- O vacancy with added 2 H near the interface of amorphous Al2O3 on SnO(001), depth in SnO = 2.7 Å, relative to interface 1: TASK (remark: one site in one model; shallow levels aren't counted; the passivant doesn't stay bonded at the defect; includes a wider rearrangement of the stack) thermodynamically stable charge state for EF at the SnO valence band maximum 3 e, q(EF = E_CBM), SnO 2 e
- fluorinated wurtzite-phase ZnO(10-10) carrying 11.9 F/nm², C atom (bonded to 3 H and N; one of 4 alike) of intact adsorbed SiMe2(NMe2)2, 0.75 nm⁻² coverage: HSE06 ΔSCF on r2SCAN+rVV10 geometries (remark: its lab check passed, but had no case like this; the surface is metastable, as it has a lower form; a bond of the surface opens) C 1s BE (vs. E_vac of the adsorbate-free surface, one-point calibration to experiment) 291.98 eV
- hexagonal lanthanum sesquioxide, complex of a silicon substitutional on lanthanum and an oxygen vacancy defect, charge 0, spin 1/2, on the O site with 4 La at a mean 2.39 Å, about Cs symmetry, nucleus: O with 1 Si at 1.71 Å and 3 La at 2.57 to 2.68 Å, 4.36 Å from the atom with the most spin, mean of 2 alike: HSE06 (remark: this charge is never the stable one) ¹⁷O A-tensor eigenvalue of smallest magnitude -4.14 MHz, intermediate-magnitude principal value of the ¹⁷O hyperfine tensor -4.26 MHz, oxygen-17 hyperfine interaction tensor eigenvalue farthest from zero -5.61 MHz, core-polarisation term of the isotropic ¹⁷O HFCC 0.22 MHz
- wurtzite ZnO with 4.17% of the anions replaced by S, Zn48O46S2 cell at zero stress, uniform ferroelectric switching through the h-BN-like structure: r²SCAN (remark: the same calculation in r2SCAN+rVV10 missed its lab check; real films switch at far lower fields) Ec,int from the path's maximum slope, forward direction 21.5 MV/cm, backward-switching intrinsic Ec, from the steepest gradient of the energy–polarization path 21.6 MV/cm